crystal & space group & system & method & remark & result \\
\hline
Mo₂NbSiC₄ & P3m1 & germanium-for-carbon substitution (next to 3 Nb and 1 Si), on 1 of 16 sublattice sites & PBEsol & - & substitution energy 1.7 eV \\
Rb2CdF2Cl2 & - & (100) film, about 9 Å thick (on the ordered crystal's own axes), with Zn for the outermost Cd & vdW-DF-cx & - & calculated smallest direct gap 3.902 eV \\
Mn₄NbZr & P-3m1 & - & MS1 & doubtful & magnetic moment 1.2 μB/atom \\
NiPt₈ & I4/mmm & (100) surface plane, 8.2 Å thin film & PBEsol+DMFT & - & largest lasting moment of a d shell in the paramagnet 0.497 μB; largest instantaneous moment of a d shell 1.064 μB; mass enhancement of the quasiparticles 1.237 \\